Simulation summary

PET-OMat-S (machine-learned potential) predicts that Ba2MnFeO6 (space group P4/mmm, no. 123) has a wavenumber of the lowest-lying optical phonon at the Brillouin zone centre (negative if imaginary) of 103.6 1/cm. SevenNet-l3i5+D3(BJ) (machine-learned potential) gives orthorhombic tridymite (silicon dioxide) (space group C222_1, no. 20) (uniaxial strain ε = -0.8% along [100]) a wavenumber of the lowest-lying optical phonon at the Brillouin zone centre (negative if imaginary) of 55.90 1/cm. PET-OMat-S (machine-learned potential) predicts that WMo2 (space group P-3m1, no. 164) (+1.2% isotropic strain within the (0001) plane) has a wavenumber of the lowest-lying optical phonon at the Brillouin zone centre (negative if imaginary) of 167.7 1/cm. PET-OMat-S (machine-learned potential) predicts that Y2NiSiO6 (space group P4/mmm) has a wavenumber of the lowest-lying optical phonon at the Brillouin zone centre (negative if imaginary) of -129.6 1/cm. PBEsol predicts that GaAl3N4 (space group P-43m) (+1.8% shear strain between [001] and [110]) has a wavenumber of the lowest-lying optical phonon at the Brillouin zone centre (negative if imaginary) of 242.3 1/cm. r2SCAN gives TaWO4 (space group Cmmm, no. 65) a wavenumber of the lowest-lying optical phonon at the Brillouin zone centre (negative if imaginary) of 120.9 1/cm. SevenNet-l3i5 (machine-learned potential) gives BaSc2NbO6 (space group R32, no. 155) a wavenumber of the lowest-lying optical phonon at the Brillouin zone centre (negative if imaginary) of -220.7 1/cm. SevenNet-0 (machine-learned potential) predicts that ordered PtGe0.4Si0.6 (space group P4/mmm, no. 123) (remark: doubtful: it relaxed to a cell whose proportions differ from the given one's by over 8%) has a wavenumber of the lowest-lying optical phonon at the Brillouin zone centre (negative if imaginary) of -77.31 1/cm.